At the HSE06 level, the (010) face of monoclinic Tl$_{5}$BiSe$_{4}$ (thallium bismuth selenide) [C2/m] (8.6 Å film) shows a calculated band gap E$_{g}$ of 1.56 eV.

At the HSE06 level, a (0001)-oriented film of TaNi$_{3}$ intermetallic (about 13 Å thick, with Cu for the outermost Ni) shows a calculated band gap E$_{g}$ of 0.00 eV.

At the HSE06 level, the (11-20) face of hexagonal YCuSi (yttrium copper silicide) [P6$_{3}$/mmc] (6.1 Å film) shows a calculated band gap E$_{g}$ of 0.00 eV.

According to r2SCAN, the (101) face of tetragonal Zr$_{5}$GaSn$_{2}$ intermetallic [I4/mcm] (12.2 Å film) has a calculated band gap E$_{g}$ of 0.00 eV.

According to HSE06, a (0001) film of Ir2In3 (about 11 Å thick, with Zn for the outermost In) has a calculated band gap E$_{g}$ of 0.00 eV.

At the HISS level, a sheet of Mo3S5Te [Cm] (2 layers) shows a calculated band gap E$_{g}$ of 1.35 eV.

At the r2SCAN+rVV10 level, tetragonal Pb$_{2}$VO$_{4}$ (lead vanadium oxide) [I4/mmm] shows a calculated band gap E$_{g}$ of 0.00 eV.

At the r2SCAN+rVV10 level, a sheet of Hf2TaSe6 [R-3] (4 layers) shows a calculated band gap E$_{g}$ of 0.00 eV.

According to HSE06, monoclinic Cu$_{2}$Cd$_{3}$HgGa$_{2}$Se$_{8}$ [C2] has a calculated band gap E$_{g}$ of 1.11 eV.

According to HSE06+D3, a 2D sheet of rhombohedral Sn$_{3}$PtS$_{8}$ (tin platinum sulfide) [R-3m] (1 layer) has a calculated band gap E$_{g}$ of 2.46 eV.

At the rev-vdW-DF2 level, the (10-11) surface of Co2ZnSn4 [R-3m] (10.8 Å film) shows a calculated band gap E$_{g}$ of 0.00 eV.

At the HSE06 level, the (110) surface of LaScGa2 [Fm-3m] (12.5 Å film) shows a calculated band gap E$_{g}$ of 0.00 eV.